Calculated properties

Calculations on the reaction AlH* → Al* + H* on Al-terminated D023-ZrAl3(110) with r2SCAN+rVV10//rev-vdW-DF2 (remark: this method puts whole depositions too far uphill) yield a reaction energy for separately adsorbed reactants and products of -0.18 eV.
With HSE06 on r2SCAN+rVV10 geometries, we obtain for zinc blende AlN with Si on 2.08% of the cation sites and C on 2.08% of the anion sites (stress-free, one quasi-random Al47SiCN47 cell) (remark: not checked against measurements) an energy relative to the wurtzite phase of 51.8 meV per formula unit.
Calculations on B on Al's site in GaAlSb2 (P-4m2) (an ordered alloy) with hybrid DFT (HSE06) yield an only stable charge state q of 0.00 e.
Calculations on SiH2Cl2/PtSi(011) (b < a < c setting, Si-terminated) with 17.7 Pt/nm² preadsorbed (1.58 nm² cell) with r2SCAN+rVV10//rev-vdW-DF2 (remark: the same calculation in rev-vdW-DF2 missed its lab check on clean surfaces; an adsorbed state may be short-lived; it may split as it lands; it binds differently on the clean surface) yield a weakening of adsorption relative to the clean surface (positive if weaker) of -0.42 eV.
Calculations on an extra Ta atom in amorphous SiO2 (Fermi level at mid-gap) with r2SCAN+rVV10 on r2SCAN geometries (remark: not checked against measurements; a learned potential made the glass) yield a charge state with the lowest formation energy of 1 e.
With DFT (PBEsol), we obtain for Ti diffusion along the Σ7 (21-30)[0001] symmetric tilt grain boundary in hcp Ru (remark: the same calculation in r2SCAN missed its lab check) a segregation energy relative to the most stable site in bulk Ru (negative = favourable) of -1.03 eV.
With HSE06 on r2SCAN geometries, we obtain for an O atom (bonded to 3 Ga; 3.22 Å from the defect) at interstitial H (charge -1; as H on metal; nearest metals Ga at 1.6 Å, Ga at 2.0 Å, Ga at 2.7 Å, Ga at 2.9 Å and Ga at 2.9 Å) in Ga2O3 in the amorphous phase (remark: such values missed their lab check; a learned potential made the glass; usually not the lowest form at this charge) a C_Q (e²qQ/h) of ¹⁷O of 6.50 MHz.
Calculations on an O atom (bonded to 3 In; 3.01 Å from the defect) at an O vacancy holding one H (charge -1; as H on metal; the missing O was bonded to 3 In; nearest metals In at 1.7 Å, In at 1.9 Å, In at 2.2 Å, In at 3.3 Å and In at 3.7 Å) in In2O3 in the amorphous phase with DFT (r2SCAN) (remark: such values missed their lab check; a learned potential made the glass; the structure isn't a minimum in HSE06; it may ionize in a larger cell; metals trap two of the electrons, and in HSE06 such forms are almost never as stable as charge +1) yield a C_Q (e²qQ/h) of ¹⁷O of 4.73 MHz and an asymmetry ηQ of the quadrupole coupling tensor of 0.48.
Calculations on an O atom (neighbours Ga at 1.79 Å (which has 4 O), Zn at 1.92 Å (3 O), Zn at 1.93 Å (4 O); 2.71 Å from the defect) at an O vacancy (charge 0; the missing O was bonded to 1 Ga and 2 Zn; nearest metals Ga at 1.6 Å, Zn at 1.6 Å, Zn at 1.7 Å, Zn at 3.2 Å and Ga at 3.3 Å) in amorphous Ga-Zn-O with Ga:Zn = 1:5 with r2SCAN with a full core hole (remark: such values missed their lab check; a learned potential made the glass) yield an O K-edge XAS onset shift vs. the same atom in the defect-free structure of -0.08 eV and an O K-edge absorption centroid shift relative to the same atom without the defect of -0.07 eV.
With r2SCAN on HSE06 geometries, we obtain for S on Si's site next to interstitial H in diamond cubic Si (Fd-3m) (charge 0, spin 1/2, about C3v symmetry) (remark: the cell is far too small for this state) a sum of H atomic spin populations of 0.00 electrons, a sum of S atomic spin populations of 0.04 electrons and a sum of Si atomic spin populations of 0.96 electrons.
With LAK on r2SCAN geometries, we obtain for a Zn atom (bonded to 4 O; 2.42 Å from the defect) at two interstitial H from a split H2 (charge 0; as one H on metal and a hydroxyl; the metals nearest to either H are Zn at 1.6 Å, Zn at 2.3 Å, Zn at 2.4 Å, Zn at 2.4 Å and Zn at 2.6 Å) in amorphous In-Zn-O with In:Zn = 1:3 (remark: such values missed their lab check; a learned potential made the glass) a ⁶⁷Zn quadrupole coupling C_Q (eQV_zz/h) of 8.2 MHz.
With HSE06 on r2SCAN geometries, we obtain for an O atom (bonded to 3 In and 2 Zn; 2.71 Å from the defect) at an O vacancy (charge 0; the missing O was bonded to 1 In and 3 Zn; nearest metals In at 1.4 Å, Zn at 1.9 Å, Zn at 2.0 Å, Zn at 2.2 Å and Zn at 3.2 Å) in amorphous In-Ga-Zn-O (In:Ga:Zn = 2:1:3) (remark: such values missed their lab check; a learned potential made the glass) a C_Q (e²qQ/h) of ¹⁷O of -2.27 MHz.
Calculations on the point defect Se_O in wurtzite BeO (P6_3mc, hexagonal) with r2SCAN with HSE06 band edges (remark: a further charge may be stable; the carriers may be the host's own) yield a minimum stable charge state of -2 e.
Calculations on H-precovered (17.6 atoms/nm²), Si-terminated C54-TiSi2(111) with adsorbed TiI4 (1.36 nm² cell) with r2SCAN+rVV10//rev-vdW-DF2 (remark: the same calculation in rev-vdW-DF2 missed its lab check on clean surfaces; the surface itself rearranges; it may split as it lands; the layer has a lower arrangement that the search missed; the search may have missed a lower arrangement of the layer; may include a further rebuilding of the surface) yield a binding energy to the surface (negative if bound) of -0.63 eV.
With HSE06 on r2SCAN geometries, we obtain for a Ga atom (with a share of the trapped electrons; neighbours O at 1.88, 1.91, 2.03 and 2.16 Å; nearest metal Ga at 2.44 Å; 1.58 Å from the defect) at an O vacancy (charge 0; the missing O was bonded to 1 In and 2 Ga; nearest metals Ga at 1.6 Å, Ga at 1.8 Å, In at 2.5 Å, Ga at 3.0 Å and Zn at 3.2 Å) in amorphous In-Ga-Zn-O (In:Ga:Zn = 1:3:2) (remark: such values missed their lab check; a learned potential made the glass) a C_Q(⁷¹Ga) of -15.7 MHz and an asymmetry ηQ of the quadrupole coupling tensor of 0.56.
Calculations on a C atom (in C3H9Si; bonded to 3 H and Si; one of 3 alike) of the adsorbed product of the step O-H* + SiMe3(NMe2) → O-SiMe3* + HNMe2 on GaAs (110) face with all top gallium sites singly occupied by OH and all top arsenic sites singly occupied by hydrogen (coverage 0.74 per nm²) with r2SCAN ΔSCF on r2SCAN+rVV10 geometries (remark: not checked against measurements; the surface is metastable, as it has a lower form; the product may have lower forms) yield a C 1s core-electron binding-energy shift excluding final-state relaxation, relative to C coordinated by 3 H and Si in gas-phase SiMe₃(NMe₂) of 0.12 eV.
With hybrid DFT (HSE06), we obtain for the point defect Y_Ge in hexagonal GeO2 (charge +2, spin 3/2, about C1 symmetry, nucleus: O with 2 Ge at 1.75 to 1.76 Å, 5.41 Å from the atom with the most spin) (remark: a lower, rearranged state exists; a state with opposed spins is lower; the ground state is unsure) an isotropic hyperfine parameter a for ¹⁷O of -4.80 MHz, an A_dip(¹⁷O) (A∥ = A_iso + 2A_dip) of -1.48 MHz, an oxygen-17 quadrupole coupling constant (QCC) of -7.17 MHz, an asymmetry of the EFG tensor of 0.73, a Voronoi spin population of the atom of 0.023 electrons and a PAW-sphere s spin population of the atom of 0.002 electrons.
With PBEsol ΔSCF on r2SCAN+rVV10 geometries, we obtain for a surface Al atom (bonded to F and 4 O, and to Cl of the adsorbate; 1.9 Å below the adsorbate-free surface's top heavy atom) beside intact adsorbed Cl2 on amorphous Al2O3 with 7.2 F per nm² (coverage 0.90 per nm²) (remark: its lab check passed, but had no case like this; one small patch, and a learned potential made the glass; the surface is metastable, as it has a lower form) an Al 2p3/2 binding energy shift relative to the substrate peak of 0.67 eV.
With transition-state theory with Eckart tunneling on ωB97M-V//ωB97X-D3(BJ), we obtain for the gas-phase oxidative addition Pt(acac)2 + CH4 → PtH(acac)2(CH3) (acac: acetylacetonate) (remark: this method missed its lab check on rates; may be far slower at low pressure) a log10 of the high-pressure-limit rate constant (cm³ molecule⁻¹ s⁻¹) at 100 °C of -34.1, a log10 of the high-pressure-limit rate constant (cm³ molecule⁻¹ s⁻¹) at 200 °C of -29.4, a log10 of the high-pressure-limit rate constant (cm³ molecule⁻¹ s⁻¹) at 300 °C of -26.3 and a log10 of the high-pressure-limit rate constant (cm³ molecule⁻¹ s⁻¹) at 400 °C of -24.1.
Calculations on a Ga atom (bonded to 4 O; 3.03 Å from the defect) at interstitial H (charge -1; as a hydroxyl; nearest metals Ga at 2.6 Å, In at 2.7 Å, In at 2.7 Å, In at 2.8 Å and Ga at 3.0 Å) in amorphous In-Ga oxide (In:Ga = 2:1) with LAK on r2SCAN geometries (remark: such values missed their lab check; a learned potential made the glass; it may ionize in a larger cell; metals trap two of the electrons, and in HSE06 such forms are almost never as stable as charge +1; the sign means little, as η is near 1) yield a C_Q(⁷¹Ga) of -9.3 MHz.
With r2SCAN with semicore states, we obtain for an O atom (bonded to 2 Ga and 1 Zn at 1.80 to 2.05 Å) in amorphous Ga-Zn-O with Ga:Zn = 1:1 (defect-free, quenched sample 6) (remark: such values missed their lab check; a learned potential made the glass) a C_Q (e²qQ/h) of ¹⁷O of 4.97 MHz.
With G0W0@ωB97X-D3(BJ)//ωB97X-D3(BJ), we obtain for gaseous Nb(NH2) (name: amidoniobium) (remark: not checked against measurements) a binding energy of the occupied level numbered 7 from the HOMO, degenerate sets counted once of 37.4 eV and a binding energy of the occupied level numbered 8 from the HOMO, degenerate sets counted once of 38.6 eV.
With rev-vdW-DF2, we obtain for the band of the Zr-O stretch of OH bonded to Zr (mixed with the bend of OH bonded to Zr; 2 modes per cell) at the reacting site before the step Zr-O-H* + HfCl4 → Zr-O-HfCl3* + HCl (earlier: ZrCl4 binds at O-H and loses Cl as HCl, then H2O replaces the grafted group's Cl with OH, releasing HCl (three times)) on α-cristobalite SiO2(101) with 4.9 single silanols per nm² (1.6 nm² cell) (remark: such values missed their lab check in r2SCAN+rVV10; less sure, as it couples to atoms that were held) an intensity-weighted ⟨ν̃_harm⟩ of 531 cm^-1.
Calculations on W diffusion via vacancies in AuAl2 (Fm-3m, cubic) (on Al's site, paired with a vacancy of Al) with DFT (r2SCAN) (remark: not checked against measurements; activation energies built on it missed their lab check) yield an activation energy for migration in three dimensions of 2.29 eV and a highest transition-state energy among the impurity hops, referenced to the ground-state impurity–vacancy complex of 2.29 eV.